DFT (r2SCAN) run on polar orthorhombic (Pca21) HfO2 with Sr on 9.38% of the cation sites and compensating vacancies on 4.69% of the O sites, stress-free, one quasi-random Hf29Sr3O61 cell, single domain, axis 1 the long one and 3 along the polarization as counted from fluorite (remark: not checked against measurements; the polar phase is strongly distorted) finished: elastic stiffness constant C44 = 70 GPa, elastic stiffness constant C55 = 55 GPa, elastic stiffness constant C66 = 84 GPa
DFT (r2SCAN) run on Si (Fd-3m), slip by 1/2[1-10] on (111), in the shuffle set, with 2×10²⁰ free holes per cm³ finished: slip vector magnitude = 3.850 angstrom
DFT (r2SCAN) run on InN (P6₃mc), four-layer cubic inclusion on (0001), both boundaries taken together finished: expansion normal to the fault plane = 0.077 angstrom, electron potential energy discontinuity at the fault, positive if higher on the cation-face side = -0.372 eV
RPBE on rescaled r²SCAN geometries run on Mo (Im-3m), free-standing 1.1 nm thick (100) film, 7 atomic layers, with 10.1 F atoms/nm² adsorbed in an ordered layer on the top face, 300 K, current along [011] (remark: not checked against measurements) finished: ballistic electrical conductance per unit width with a rigid -0.2 eV shift of the Fermi level = 11.9 G₀/nm, ballistic electrical conductance per unit width with a rigid -0.1 eV shift of the Fermi level = 11.5 G₀/nm, ballistic electrical conductance per unit width with a rigid +0.1 eV shift of the Fermi level = 12.1 G₀/nm, ballistic electrical conductance per unit width with a rigid +0.2 eV shift of the Fermi level = 12.4 G₀/nm
PBE0-D3(BJ) on r²SCAN+rVV10 geometries run on amorphous carbon-doped silicon oxide (SiCOH) with a methyl/Si molar ratio of one third (represented by Si₃₀C₁₀O₅₅H₃₀), one Cl2 molecule, deepest energy well in a single cell, centered 2.81 Å from the closest atom of the undisturbed matrix, with a closest contact of 2.78 Å between Cl and H (remark: not checked against measurements; the glass is a bond-switching model) finished: incorporation energy relative to the isolated gas species (negative if bound) = -0.57 eV
hybrid DFT (HSE06) run on isolated O adatom on an unsupported MoSi₂N₄ monolayer finished: ground-state charge for electron chemical potential at midgap = -1 e, most positive stable charge state = 0.00 e, most negative thermodynamically stable charge = -2 e
DFT (r2SCAN) run on SiC (P6₃mc), 4H polytype, [101̄0] uniaxial compression, all other stress components zero finished: σ_true (compression positive) at compressive strain ε = 19% = 77.1 GPa, σ_true (compression positive) at compressive strain ε = 20% = 72.7 GPa
LAK run on YNi4B (P6/mmm) (remark: not checked against measurements) finished: specific Sharvin conductance, (0001) plane = 0.627 ×10¹⁵ S/m², specific Sharvin conductance, (101̄0) plane = 0.334 ×10¹⁵ S/m², specific Sharvin conductance, (112̄0) plane = 0.338 ×10¹⁵ S/m², specific Sharvin conductance, (101̄1) plane = 0.481 ×10¹⁵ S/m², mean ballistic G/A, averaged over all planes = 0.474 ×10¹⁵ S/m²
ωB97M-V//r²SCAN+rVV10 run on acetylacetone (enol) adsorbed on β-Si3N4(0001) with 6.0 NH2 and 6.0 NH per nm², coverage 0.67 per nm², intact (remark: not checked against measurements; at best metastable, as a reacted form is lower in r2SCAN+rVV10) finished: adsorption energy E_ads (negative = exothermic) = -0.57 eV
DFT (r2SCAN) run on Cl_O defect in a-In-Zn-O (In/Zn = 2/1), charge -1, as a chloride ion, with two electrons trapped near it, with Cl bonded to In at 2.61 Å, Zn at 2.63 Å, In at 2.67 Å, In at 2.77 Å (remark: a learned potential made the glass; in a larger cell the conduction band may take its electrons) finished: highest harmonic wavenumber of the defect with the host atoms frozen = 243 cm^-1, Bader charge on that Cl atom = -0.69 e
r²SCAN+rVV10 on rescaled rev-vdW-DF2 geometries run on F in place of one Ti atom 3.1 Å below the Si/Ti-terminated TiSi(210) surface, axes b < c < a, F relaxes off the site (remark: the same calculation in rev-vdW-DF2 missed its lab check on pure metals) finished: substitutional formation energy E_f (μ_F from gaseous HF minus 1/2 H₂, μ_Ti from bulk solid Ti) = 3.44 eV, segregation energy ΔE_seg referenced to a like site 5.1 Å beneath the surface (negative values favour this site) = -0.69 eV
DFT (r2SCAN) run on AlN (P6₃mc), cleavage along a (101̄0) plane doped with Be at Al sites, wurtzite phase, Be areal density 1.62 nm⁻², i.e. 1 per 4 in-plane primitive cells, no net charge, cleavage between atomic layers separated by 1.79 Å, mixed Al/N termination on each side (remark: on a k-mesh that may miss the band edges) finished: calculated energy gap Eg with the separation across the cleavage plane rigidly increased by 0.25 Å = 1.16 eV, calculated energy gap Eg with the separation across the cleavage plane rigidly increased by 0.45 Å = 1.27 eV, calculated energy gap Eg with the separation across the cleavage plane rigidly increased by 0.65 Å = 1.33 eV, calculated energy gap Eg with the separation across the cleavage plane rigidly increased by 0.9 Å = 1.28 eV, calculated energy gap Eg with the separation across the cleavage plane rigidly increased by 1.4 Å = 1.11 eV, calculated energy gap Eg with the separation across the cleavage plane rigidly increased by 2.2 Å = 1.04 eV
PBE0-D3(BJ)//ωB97X-D3(BJ) run on gas-phase dissociative ionization e⁻ + IrCp(C2Me2)(CO) → Ir(C2Me2)(CO) + Cp⁺ + 2 e⁻, C2Me2: 2-butyne (remark: not checked against measurements) finished: 0 K thermochemical limit for the reaction = 11.98 eV
ωB97M-V//ωB97X-D3(BJ) run on process CoBr(g) + e⁻ → Co⁺(g) + Br(g) + 2e⁻ (remark: not checked against measurements; the double hybrid and the other functionals disagree; includes a large, rough spin-orbit shift) finished: 0 K thermochemical limit for the reaction = 10.82 eV
scalar-relativistic ωB97M-V run on isolated neutral B–Mo atom pair, lowest electronic state found, relative to the separated-atom limit (remark: not checked against measurements) finished: interatomic potential at 0.4 Å = 864.7 eV, interatomic potential at 0.45 Å = 624.3 eV, interatomic potential at 0.5 Å = 462.2 eV, interatomic potential at 0.6 Å = 267.8 eV, interatomic potential at 0.7 Å = 159.7 eV, interatomic potential at 0.8 Å = 94.88 eV
r²SCAN+rVV10 run on one Zn atom on free-standing graphene with a N-substituted C monovacancy (3 N atoms replacing the rim atoms), at the relaxed adatom position (remark: this method missed its lab check) finished: perpendicular distance from the mid-plane of the sheet = 1.45 angstrom